First-principles data

When monoclinic Eu4I5Br3 (No. 6) is calculated with r²SCAN+rVV10, the formation energy is -2.0 eV per atom.